MgCu<sub>2</sub>Se<sub>2</sub>(10-11) surface (R-3m) (slab thickness = 10.0 Å) was studied in PBEsol, where its specific surface energy equals 0.49 J/m².